First-principles data

When amorphous 56.8B2O3-30.5SiO2-12.7Li2O (mol%) is calculated with r2SCAN with HSE06's shift (remark: a learned potential made the glass), the calculated optical gap E_opt from Tauc extrapolation is 7.533 eV and the n(633 nm) is 1.491. We ran r2SCAN with HSE06's shift on a-As36Ge32Se32 (remark: a learned potential made the glass; this method failed a lab check: Tauc gap, between like materials) and found that its calculated optical gap E_opt from Tauc extrapolation is 0.918 eV. When a-Ge39Te33Se28 is calculated with r2SCAN+rVV10 (remark: a learned potential made the glass), the specific mass is 5.03 g cm⁻³. When amorphous 61.3Ta2O5-27.4BaO-11.3TiO2 (mol%) is calculated with r²SCAN (remark: a learned potential made the glass), the εs is 20.278. We ran r²SCAN on amorphous 56.1B2O3-19.3Al2O3-24.6SiO2 (mol%) (remark: a learned potential made the glass) and found that its εs is 4.229. When amorphous 51La2O3-49Nb2O5 (mol%) is calculated with r2SCAN+rVV10 (remark: a learned potential made the glass; this method failed its lab check; its conductivities tend to be low), the Allen–Feldman thermal conductivity κAF at T = 100 K is 0.393 W/mK, the Allen–Feldman thermal conductivity κAF at T = 150 K is 0.518 W/mK, the Allen–Feldman thermal conductivity κAF at T = 200 K is 0.606 W/mK, the Allen–Feldman thermal conductivity κAF at T = 250 K is 0.669 W/mK, the Allen–Feldman thermal conductivity κAF at T = 400 K is 0.771 W/mK and the Allen–Feldman thermal conductivity κAF at T = 500 K is 0.803 W/mK. We ran r2SCAN+rVV10 on a-Ge5Te64Se31 (remark: a learned potential made the glass; this method failed its lab check; its conductivities tend to be low) and found that its Allen–Feldman thermal conductivity κAF at T = 600 K is 0.139 W/mK. When a-Si0.58Mg0.42O1.035N0.364 is calculated with r2SCAN+rVV10 (remark: a learned potential made the glass; this method failed its lab check; its conductivities tend to be low), the thermal conductivity at 300 K from Allen-Feldman theory is 1.11 W/mK and the Dth at 300 K is 0.505 mm²/s.